## MgGa2As2Te2S2 [R-3m, rhombohedral]
r2SCAN+rVV10 results
formation energy from the elements: -0.6 eV atom⁻¹

## NaInO2(10-14) slab [R-3m, rhombohedral]
r²SCAN results
VBM depth below vacuum: 5.3 eV